Simulation summary

Within r²SCAN, SnCu (Pnma, #62) is found to have a mean Bader basin volume V_Bader of Cu of 14.7 Å3 and a mean Bader basin volume V_Bader of Sn of 22.5 Å3.